r2SCAN+rVV10 gives C4H18N2O9P2Zn (space group P-1, triclinic) a theoretical least direct gap of 5.46 eV.